orthorhombic Sc3CO2 (#71)
functional: r²SCAN
net magnetic moment μ: 0.00 μ_B/atom

orthorhombic SrB5C2N3 (#63)
functional: HSE
calculated lowest direct bandgap: 1.65 eV
calculated fundamental gap including spin–orbit effects: 1.57 eV

orthorhombic Ga8Al7PbAs16 (100) (#42)
functional: r²SCAN
surface energy γ: 0.68 J m⁻²

costibite CoSbS (Pmn21)
functional: r²SCAN
mass per unit volume: 6.91 g/cc
energy relative to competing phases: 11 meV per atom
cohesive energy (E_coh): 3.74 eV per atom
lab value: density = 6.89 g/cm³ (costibite, calculated from X-ray cell)

tetragonal Mg8MoCd7Sn16As32 (#81)
functional: r²SCAN+rVV10
net magnetic moment μ: 0.00 μ_B/atom

tetragonal LaAlN2 (#122)
functional: HSE
calculated lowest direct bandgap: 3.39 eV
calculated fundamental gap including spin–orbit effects: 3.17 eV

monoclinic ordered In0.25Al0.75N (010) (#8)
functional: r²SCAN
surface energy γ: 1.96 J m⁻²

Rb3Sc3Te2Se4 (P-3m1)
functional: r²SCAN+rVV10
mass per unit volume: 4.55 g/cc
energy relative to competing phases: 18 meV per atom
cohesive energy (E_coh): 4.28 eV per atom

TiO2 (C2/m), (110) surface
functional: the study of adsorption in HSE06+D4 (starting from r²SCAN's structures)
H2O adsorption energy (HSE06+D4): -0.84 eV
NH3 adsorption energy (HSE06+D4): -1.19 eV
HSE06+D4 adsorption energy difference (H2O minus NH3): 0.35 eV

tetragonal Ta4SbSe (#99)
functional: r²SCAN
mass per unit volume: 12.79 g/cc
cohesive energy (E_coh): 6.47 eV per atom
density of states at the Fermi level: 0.429 per eV per atom

monoclinic Ag2Mg2AlV3O12 (#9)
functional: GGA-PBEsol
mean atomic volume: 11.6 Å³/atom

NaSi6N4 (Cc), (061) surface
functional: r²SCAN
remark: may be polar
surface energy γ: 1.60 J m⁻²

trigonal CsSn9Se12S6 (#164)
functional: r²SCAN+rVV10
ΔHf: -0.51 eV per atom

orthorhombic zirconium(IV) nitride (Zr3N4) (#63)
functional: r²SCAN
ΔHf: -1.78 eV per atom

rhombohedral Sn3WO6 (#166)
functional: r²SCAN
calculated lowest direct bandgap: 1.92 eV

KBiTeS (P21/c)
functional: r²SCAN+rVV10
shear modulus μ: 17 GPa
E-modulus: 43 GPa

NaNb4O5Cl (P4/mmm), (001) surface
functional: BEEF-vdW, on RPBE's structures
CO adsorption energy (BEEF-vdW): -0.87 eV

cubic Na4IrPt6Ga6 (211) (#229), different surface termination
functional: r²SCAN
surface energy γ: 0.93 J m⁻²

cubic Co3CuGa4 (#229)
functional: r²SCAN+rVV10
mean atomic volume: 11.9 Å³/atom

trigonal Hf3C2Sb2 (0001) (#164)
functional: GGA-PBEsol
surface energy γ: 0.03 J m⁻²

monoclinic (VO)2(SeO3)3 (#14)
functional: r²SCAN
shear modulus μ: 27 GPa
E-modulus: 65 GPa

orthorhombic BeZn2Si3As6 (#33)
functional: r²SCAN
mean atomic volume: 20.6 Å³/atom

monoclinic InGa2AlO6 (100) (#12)
functional: GGA-PBEsol
ionization energy: 6.72 eV

tetragonal Co4Ni5 (#139)
functional: r²SCAN
maximum on-site magnetic moment: 1.98 μ_B
spontaneous magnetization: 1.33 T
magnitude of the spin polarisation P at the Fermi energy: 73 %
ferromagnetic stabilization energy relative to the lowest competing magnetic order: 84 meV per magnetic atom